First-principles data

When unstrained ZnS (phase not stated) is measured, the static permittivity is 8.3 (bulk value). When 8H-ZnS (P63mc) (-1.5% biaxial strain in the (0001) plane) is calculated with GGA-PBEsol, the static permittivity is 9.